Computed values

According to r2SCAN, VCrIrSi [#216] has a N(EF) including spin-orbit coupling of 0.23 per eV per atom and a cohesive energy per atom with spin-orbit coupling (SOC) of 5.26 eV/atom.

At the HSE06 level, CsCeF5 [#71] shows a calculated energy band gap of 5.23 eV.

According to r2SCAN, CaAuCdIn [#36] has an In 5p PDOS per atom integrated over occupied states of 3.1 and an occupied In 5p band center relative to the Fermi level of -2.45 eV.

According to r2SCAN, Pb3Zr2TiO9 [#156] has an EFG tensor eigenvalue Vzz for Ti of 2.35 ×10²¹ V/m², a titanium electric field gradient (EFG) asymmetry parameter of 0.00, an abs(CQ) for Ti of 14.0 MHz and a highest Ti NQR frequency of 3.00 MHz.

According to r2SCAN, Y3Rh2PdSn3 [#189] has an imaginary part of the interband dielectric function at 3 eV of 17 and an imaginary part of the interband dielectric function at 5 eV of 8.0.

At the r2SCAN level, LaZr9O20 [P1] shows an EFG tensor eigenvalue Vzz for La of -9.43 ×10²¹ V/m², a lanthanum electric field gradient (EFG) asymmetry parameter of 0.61, an abs(CQ) for La of 47.0 MHz and a highest La NQR frequency of 9.67 MHz.

According to r2SCAN+U, Zn3MnF8 [#8] has a Pugh ratio (K/G) of 4.48, a longitudinal sound velocity vL of 4.75 km s⁻¹, a shear wave velocity of 1.97 km s⁻¹, an average speed of sound of 2.23 km s⁻¹, a ΘD of 277 K and a minimum lattice contribution to the thermal conductivity of 0.84 W/(m·K).

At the r2SCAN level, BaCa2Ga2Ge2 [Immm] shows a bulk modulus K of 49 GPa.

At the r2SCAN level, Au3Zn [I41/acd] shows a CIE L* of 86, an a* of 6, a CIE b* of 9 and a CIELAB chroma of 11.

According to r2SCAN, CaCuGa4 [#63] has a dNN(Cu–Ga) of 2.42 Å, a distance between nearest gallium atoms of 2.64 Å and a dNN(Ca–Ga) of 2.91 Å.

According to r2SCAN+rVV10, RaBiBS4 [C2/m] has an n-type DOS effective mass of 3.3 m_e, an effective density of states in the conduction band at room temperature of 1.5e+20 cm^-3, an energy distance from the lowest conduction band to the next of 0.05 eV, a mh of 1.2 m_e, a mh* (DOS) of 1.6 m_e and a VB effective density of states at room temperature of 5.3e+19 cm^-3.

At the r2SCAN level, LaPdAs [#194] shows a lanthanum 5d density of states at the Fermi energy per eV per lanthanum atom of 0.23, a lanthanum 4f density of states at the Fermi energy per eV per lanthanum atom of 0.017, a palladium 4d density of states at the Fermi energy per eV per palladium atom of 0.022, an arsenic 4s density of states at the Fermi energy per eV per arsenic atom of 0.001 and an arsenic 4p density of states at the Fermi energy per eV per arsenic atom of 0.040.